With r²SCAN+rVV10, we obtain for aniline adsorbed on Ru(0001), with a full layer of H in fcc hollows (coverage 0.99 per nm², intact) a shortest nonbonded C···Ru distance between adsorbate C and surface Ru of 3.58 Å and a largest change in carbon-nitrogen bond length on adsorption of -0.016 Å.